DFT results

TcNi (P4/mmm) was studied in MACE-MPA-0 (machine-learned potential) (remark: doubtful: the cell and its end members may not have kept one structure), where its ΔH_mix from the Fm3̄m end members Tc and Ni equals -7.383 meV atom⁻¹.